First-principles data

Crystal  Case  Theory  Remark  Result
α-cristobalite SiO$_2$(101) surface with a single-silanol density of 4.9 nm⁻²  reaction O-H* + SiMe3(NHSiMe3) → O-SiMe3* + SiMe3(NH2) (first ligand exchange), surface cell area 1.63 nm²  rev-vdW-DF2//r²SCAN+rVV10  r2SCAN+rVV10 missed its lab check on barriers  energy barrier measured from the adsorbed state 0.75 eV; apparent activation energy (TS relative to the separated reactants) -0.08 eV; E$_a$,rev (from adsorbed products) 1.05 eV; overall activation energy, largest rise from any state to a later one, with desorption included 0.75 eV
Cl-covered Si(001)-2×1  reaction H(g) + Cl* → HCl(g) (abstraction by a radical) at a surface Ge atom next to Si, 2.36 nm² cell  rev-vdW-DF2//r²SCAN+rVV10  r2SCAN+rVV10 missed its lab check on barriers  energy barrier measured from the adsorbed state 0.02 eV; apparent activation energy (TS relative to the separated reactants) -0.05 eV; E$_a$,rev (from adsorbed products) 1.11 eV; overall activation energy, largest rise from any state to a later one, with desorption included 0.13 eV
bare W(110)  reaction Ru(dmbd)(CO)3 → Ru(dmbd)(CO)2* + CO* (Ru(dmbd)(CO)3 = tricarbonyl(2,3-dimethylbutadiene)ruthenium), 1.13 nm² cell  r²SCAN+rVV10  this method missed its lab check on barriers  reaction barrier from the adsorbed state 0.36 eV; apparent barrier (transition state vs. separated reactants) -5.38 eV
amorphous HfO2 with 6.7 OH per nm²  reaction OH* + Hacac → acac* + H2O (Hacac = acetylacetone (enol)), 1.19 nm² cell  r²SCAN+rVV10  this method missed its lab check on barriers; one patch of a glass that a learned potential made  reaction barrier from the adsorbed state 0.36 eV; apparent barrier (transition state vs. separated reactants) -1.05 eV
(2×1) Si(100) with one chlorine atom chemisorbed on each atom of the surface dimers  etch step Cl2(g) → Cl (on a further Si) + Cl (on a further Si), with the surface's Si-Si parted (the first reaction of Cl2 near the C-Si back bond of (*Si)2CCl2; once the site has reacted with 1 Cl2; C in place of the reacting Si atom), 1.18 nm² supercell  HSE06-D3(BJ)//r²SCAN+rVV10  r2SCAN+rVV10 missed its lab check on barriers; another bond may react more easily; includes the strain of a crowded layer  activation energy E$_a$ with respect to the adsorbed reactant state 0.83 eV; E(TS) − E(separated reactants) 0.58 eV; E$_a$ (reverse) 2.22 eV; overall activation energy (maximum energy increase from any state to any subsequent state) 0.83 eV
hydroxylated rutile-phase SnO$_2$(110) bearing 4.7 terminal and 4.7 bridging OH groups per nm²  reaction O-H* + SiMe3(NMe2) → O-SiMe3* + HNMe2 (first ligand exchange), surface cell area 1.29 nm²  rev-vdW-DF2//r²SCAN+rVV10  r2SCAN+rVV10 missed its lab check on barriers; a barrierless path may exist; a higher saddle may lie on the way; a lower path may exist; sensitive to the slab's thickness; the saddle covers only a later part of the step  reaction barrier referenced to the starting point of the path 0.73 eV; apparent activation energy (TS relative to the separated reactants) -0.03 eV; E$_a$,rev (from adsorbed products) 0.83 eV; overall activation energy, largest rise from any state to a later one, with desorption included 0.73 eV
amorphous Ta$_2$O$_5$ film surface with an areal OH density of 4.7/nm²  reaction O-H* + Ru(EtCp)(dmpd) → O-Ru(dmpd)* + EtCpH (Ru(EtCp)(dmpd) = (2,4-dimethylpentadienyl)(ethylcyclopentadienyl)ruthenium), 1.27 nm² surface unit cell  optB88-vdW//r²SCAN+rVV10  r2SCAN+rVV10 missed its lab check on barriers; one patch of a glass that a learned potential made; the saddle may be that of another motion; the slab has a lower form  reaction barrier from the adsorbed state 1.30 eV; apparent barrier (transition state vs. separated reactants) -0.30 eV
Si(001)-2x1:H containing one As atom in the subsurface position right below the reaction site  reaction H* + H* → H2(g) (recombinative desorption) at neighbouring atoms of two dimers in one row (Si-H and Si-H), surface cell area 2.36 nm²  rev-vdW-DF2//r²SCAN+rVV10  r2SCAN+rVV10 missed its lab check on barriers  E$_{act}$ 1.50 eV; E$_a$,rev (from adsorbed products) 0.37 eV
amorphous SiBCN with 8% H (modelled as Si28B24N54C8H10)  reaction Si-C + HBr → Si-Br + H-C of one molecule with one Si-C bond, at the bond with the lowest transition state found  PBE0-D3(BJ) on r²SCAN+rVV10 geometries  barely checked against measurements; the glass is a bond-switching model; this glass's gap and easiest reactions may be those of defects; probably about 0.2 eV too low, to judge by coupled cluster on molecules; the molecule may have easier ways to react  activation energy relative to the molecule's lowest-energy state next to the bond 1.55 eV
bare Ru(10-10)  etch step O3(g) → O (on 2 Ru) + O2 (on 2 Ru) (O3 breaking its O-O bond), 0.92 nm² cell  r²SCAN+rVV10  not checked against measurements; no saddle was found; r2SCAN+rVV10's magnetism here may be an artefact  activation energy referenced to the starting configuration of the path 0.00 eV
AlN(10$\bar{1}$0) with adsorbed NH$_2$ (one per top Al) and H (one per top N)  reaction N-H* + HfCl4 → N-HfCl3* + HCl (first ligand exchange), surface cell area 0.93 nm²  HSE06-D3(BJ)//r²SCAN+rVV10  r2SCAN+rVV10 missed its lab check on barriers; other bonds change too  energy barrier measured from the adsorbed state 0.78 eV; apparent activation energy (TS relative to the separated reactants) -1.69 eV; ΔE‡_rev (referenced to an intermediate) 0.58 eV; overall activation energy, largest rise from any state to a later one, with desorption included 1.74 eV
amorphous WO$_3$ with 4.1 × 10¹⁴ OH/cm² (model of W native oxide)  reaction O-H* + Ru(EtCp)2 → O-Ru(EtCp)* + EtCpH (Ru(EtCp)2 = bis(ethylcyclopentadienyl)ruthenium) at a full inhibitor layer of butylphosphonic acid (bound by BuPO3H2 + OH* → PC4H10O3* + H2O; 1.4 per nm²), 1.46 nm² surface unit cell  optB88-vdW//r²SCAN+rVV10  not checked against measurements; from a constrained structure, not a true saddle; its electronic state is in doubt; one patch of a glass that a learned potential made  reaction barrier from the adsorbed state 1.08 eV